We ran MACE-MPA-0+D3(BJ) (machine-learned potential) on Mg₄SSe₃ (space group Pm3̄m) and found that its mixing energy relative to MgSe and MgS in the Fm3̄m structure is 19.25 meV/atom.